Calculated properties

PbCaZr2O6 in Cmmm by WC → CBM effective mass 0.65 m_e
ordered ZnS0.8Se0.2 in #160, -0.5% uniaxial strain along [1-100] by PET-OMat-S (machine-learned potential) → E_strain 0.136 meV per atom, uniaxial stress (tension positive) -0.429 GPa
CoZnO2 in #156, -2% biaxial strain in the (0001) plane by PBEsol (remark: not the ground state) → net magnetic moment μ 0.7 μ_B/atom
ordered In0.25Ga0.75Se0.5S0.5 in #156, -1.5% biaxial strain in the (0001) plane by PBE+D4 → mean atomic volume 23 Å3/atom
MnFe2Ni9 in #65 by PBE → net magnetic moment μ 1.2 μ_B/atom
ordered Sn0.25Ge0.75S0.5Se0.5 in #44, at 1 GPa by MACE-MPA-0 (machine-learned potential) → mean atomic volume 23 Å3/atom
LiCoOSe in #160 by PBE+U → lowest zone-center optical phonon frequency (negative if imaginary) 197.3 cm⁻¹
Sb2O5 in #14, -0.8% biaxial strain in the (100) plane by PET-MAD-S 1.6 (machine-learned potential) → E_strain 1.596 meV per atom, average in-plane stress (σ_xx + σ_yy)/2 (tensile > 0) -2.776 GPa